Calculated properties

Task: estimate the GGA-PBE result for AgCuNiSn [Pmn21, no. 31].
Answer: mean density of states in a window of roughly ±0.2 eV centred on EF 0.441 states/eV per atom

Task: estimate the MACE-MPA-0 (machine-learned potential) result for LaNi2Zn [P63/mmc, no. 194].
Answer: atomic volume 16.6 Å3/atom

Q: What does PBE+D3(BJ) give for BrI3S4Sb4 [Pm, no. 6] (uniaxial [001] strain of +0.5%)?
A: The me* is 0.35 mₑ.

Q: What does GW (G₀W₀@PBEsol) give for InN2Y [P4/nmm, no. 129]?
A: The calculated band gap is 1.34 eV.

Q: What does r²SCAN give for SbSe5Ta [I4mm, no. 107] (remark: doubtful: it includes the strain energy of another functional's geometry)?
A: The formation energy is 0.03 eV per atom.

Task: estimate the r²SCAN result for a 2D sheet of CoBr2 (cobalt(II) bromide).
Answer: average nearest-neighbor distance 2.589 Å, vertical distance between the top and bottom atoms 2.849 Å, length of lattice vector a 3.745 Å and average of the 6 shortest interatomic distances from the Co site 2.589 Å

Q: What does GGA-PBE give for CdO4Sc2 [Fd-3m, no. 227] (remark: doubtful)?
A: The hole conductivity effective mass (directional harmonic mean) is 0.888 mₑ.

Q: What does PBE+U give for AsEuLi [Pnma, no. 62]?
A: The largest local spin magnetic moment μ_spin is 6.740 μB.